Crystal  Space group  Case  lab value  Functional  Bulk modulus K [GPa]
KInMo₂O₈  P3̄m1, #164  -  -  DFT-PBEsol  31
AlNbO₄  F4̄3m, #216  -  -  PBEsol+U  95
Zn2GaPN4  I-4  -  -  DFT-PBEsol  195
In₂SnCl₂Br₂  C2/m, #12  -  -  rVV10  23
Sc₂InAlN₄  P3m1, #156  -  -  PET-OMAD-S (machine-learned potential)  145
AlB₅N₆  R3, #146  -  -  DFT-r2SCAN  341
otavite (CdCO3)  R-3c  at 4.5 GPa  CdCO3 (R-3c) at ambient pressure: bulk modulus = 97 GPa  DFT-r2SCAN  128
Ti₃N  R3̄c, #167  -  -  DFT-HSE06  178
Ge4SnTe5  Immm  -  -  PET-OMAD-S (machine-learned potential)  49
C2GeSi7  R3m  -  -  SevenNet-0 (machine-learned potential)  95
BeZnSn₂As₄  I4̄2m, #121  -  -  PET-OMAD-S (machine-learned potential)  61
ordered CuS₀.₈Te₀.₂  R3m, #160  -  -  MACE-MPA-0 (machine-learned potential)  68